Task: estimate the DFT (PBEsol) result for LaAuSn (space group P63mc) (on the lattice of LaAuGe) (remark: doubtful).
Answer: mean density of states in a window of roughly ±0.2 eV centred on E_F 0.218 states/eV per atom